TaNb2C2 (Immm)
functional: LDA
ΔH_f: -0.63 eV atom⁻¹